{"compound": "Fe2Gd5B6", "space_group": "R-3m, no. 166", "system": "(01-12) slab, top layer half a plane of Fe, then 2 B", "method": "DFT (r2SCAN)", "vacuum work function [eV]": 3.3}
{"compound": "SrRh2O4", "space_group": "Pmmn", "system": "(001) surface, ending in half a plane of Rh over Sr", "method": "DFT (r2SCAN)", "vacuum work function [eV]": 4.1}
{"compound": "PdAuBi2", "space_group": "P-3m1", "system": "(10-11) surface, ending in half a plane of Pd over Bi", "method": "DFT (r2SCAN)", "vacuum work function [eV]": 4.4}
{"compound": "Ti8C5", "space_group": "R-3m", "system": "(0001) surface, ending in C over 4 Ti", "method": "DFT (r2SCAN)", "vacuum work function [eV]": 4.9}
{"compound": "Yb2MgSi2", "space_group": "P4/mbm", "system": "(110) surface, ending in 2 Mg over Yb", "method": "DFT (r2SCAN)", "vacuum work function [eV]": 3.5}
{"compound": "Rh2LaP2", "space_group": "P4/nmm, no. 129", "system": "(001) slab, top layer half a plane of P, then La", "method": "DFT (r2SCAN)", "vacuum work function [eV]": 4.0}
{"compound": "Bi4Ba3O12", "space_group": "Im-3m, no. 229", "system": "(110) slab, top layer half a plane of O, then O", "method": "DFT (r2SCAN)", "vacuum work function [eV]": 5.6}
{"compound": "InRuEr2", "space_group": "P4/mmm, no. 123", "system": "(102) slab, top layer Er, then RuIn", "method": "DFT (r2SCAN)", "vacuum work function [eV]": 3.4}
{"compound": "Cu2La2GeSi", "space_group": "P-6m2, no. 187", "system": "(10-10) slab, top layer half a plane of La, then CuGe", "method": "DFT (r2SCAN)", "vacuum work function [eV]": 1.9}
{"compound": "PdAg3F8", "space_group": "R-3m, no. 166", "system": "(01-12) slab, top layer F, then 2 F", "method": "DFT (r2SCAN)", "vacuum work function [eV]": 8.2}
{"compound": "ZnNi4Zr", "space_group": "F-43m, no. 216", "system": "(100) slab, top layer 2 Ni, then Zr", "method": "DFT (r2SCAN)", "vacuum work function [eV]": 4.7}
{"compound": "In4HgTe2Se", "space_group": "P2/m, no. 10", "system": "(001) slab, top layer HgTe, then 2 In", "method": "r2SCAN+rVV10", "vacuum work function [eV]": 4.5}
{"compound": "RhGdSi", "space_group": "Pnma, no. 62", "system": "(101) slab, top layer Gd2Si, then Rh", "method": "DFT (r2SCAN)", "vacuum work function [eV]": 2.7}
{"compound": "Al8Cu4Tb", "space_group": "I4/mmm, no. 139", "system": "(100) slab, top layer Al, then Al and 4 Cu", "method": "DFT (r2SCAN)", "vacuum work function [eV]": 4.4}
{"compound": "Ta2MnTe6", "space_group": "C2/m, no. 12", "system": "(20-1) slab, top layer Te, then 2 Te", "method": "r2SCAN+rVV10", "vacuum work function [eV]": 5.0}
{"compound": "Al5InSr3Ba2", "space_group": "P-6m2, no. 187", "system": "(0001) slab, top layer Ba, then Al", "method": "DFT (r2SCAN)", "vacuum work function [eV]": 2.0}
{"compound": "Al4Au3AgY2", "space_group": "P-4m2, no. 115", "system": "(100) slab, top layer YAgAuAl2, then YAu2Al2", "method": "DFT (r2SCAN)", "vacuum work function [eV]": 4.3}
{"compound": "Rh3NbMg2", "space_group": "P-3m1, no. 164", "system": "(10-10) slab, top layer MgRh, then NbRh", "method": "DFT (r2SCAN)", "vacuum work function [eV]": 3.9}
{"compound": "GaZn2Rh4Zr", "space_group": "P4/mmm, no. 123", "system": "(100) slab, top layer Rh2ZnGa, then ZrRh2Zn", "method": "DFT (r2SCAN)", "vacuum work function [eV]": 4.6}
{"compound": "frohbergite (iron ditelluride)", "system": "(100) slab, top layer Te, then Fe", "method": "DFT (r2SCAN)", "vacuum work function [eV]": 5.0}
{"compound": "C14 Laves phase Cu3Mg2Si", "system": "(10-11) slab, top layer half a plane of Si, then MgCu", "method": "DFT (r2SCAN)", "vacuum work function [eV]": 3.7}
{"compound": "Zn3Pd2Sc", "space_group": "P6/mmm, no. 191", "system": "(11-20) slab, top layer 2 Zn, then ScPd2Zn", "method": "DFT (r2SCAN)", "vacuum work function [eV]": 4.2}
{"compound": "AlMnFe2", "space_group": "I4mm, no. 107", "system": "(101) slab, top layer half a plane of Fe, then Mn", "method": "DFT (r2SCAN)", "vacuum work function [eV]": 3.8}
{"compound": "cubic double perovskite strontium iron molybdenum oxide", "system": "(111) slab, top layer SrO3, then Mo", "method": "DFT (r2SCAN)", "vacuum work function [eV]": 3.6}
{"compound": "D023 Pd3Mn", "system": "(001) slab, top layer 2 Pd, then MnPd", "method": "DFT (r2SCAN)", "vacuum work function [eV]": 5.0}
{"compound": "Mn2CoAl3", "space_group": "P4/mmm", "system": "(100) surface, ending in 3 Al over Mn2Co", "method": "DFT (r2SCAN)", "vacuum work function [eV]": 3.6}
{"compound": "CaAgAs", "space_group": "P-62m", "system": "(11-20) surface, ending in half a plane of Ca over Ca", "method": "DFT (r2SCAN)", "vacuum work function [eV]": 2.7}
{"compound": "Pd2SrSb2", "space_group": "P4/nmm, no. 129", "system": "(101) slab, top layer PdSb, then PdSb and PdSb", "method": "DFT (r2SCAN)", "vacuum work function [eV]": 4.8}
{"compound": "Ga6Zr10N", "space_group": "P-31m, no. 162", "system": "(0001) slab, top layer half a plane of Zr, then 3 Ga", "method": "DFT (r2SCAN)", "vacuum work function [eV]": 3.4}
{"compound": "Nb4TiS8", "space_group": "P63/mmc, no. 194", "system": "(10-10) slab, top layer half a plane of Nb, then 2 S, 2 S, TiNb2, 2 S, 2 S, 2 Nb and 2 S", "method": "DFT (r2SCAN)", "vacuum work function [eV]": 3.8}
{"compound": "Hf4C3N", "space_group": "R-3m, no. 166", "system": "(10-11) slab, top layer half a plane of Hf, then N", "method": "DFT (r2SCAN)", "vacuum work function [eV]": 3.8}
{"compound": "Ce5C6Br3", "space_group": "C2/m", "system": "(001) surface, ending in C over C", "method": "DFT (r2SCAN)", "vacuum work function [eV]": 4.2}